Calculations on Ti2CuGe (P4/mmm) with DFT-PBEsol (remark: without LO-TO splitting) yield a highest phonon wavenumber at q = 0 (without LO–TO splitting) of 327 1/cm. With DFT-HSE06, we obtain for Fe2NbZr (P4/mmm) (remark: doubtful; without LO-TO splitting) a highest phonon wavenumber at q = 0 (without LO–TO splitting) of 204 1/cm. Calculations on Y2Ir2Cu (Immm) (-4.5% uniaxial strain along [010], other dimensions held) with DFT-r2SCAN (remark: without LO-TO splitting) yield a highest phonon wavenumber at q = 0 (without LO–TO splitting) of 240 1/cm. With PET-OMat-S (machine-learned potential), we obtain for CrNb5 (Cmmm) (remark: without LO-TO splitting) a highest phonon wavenumber at q = 0 (without LO–TO splitting) of 243 1/cm.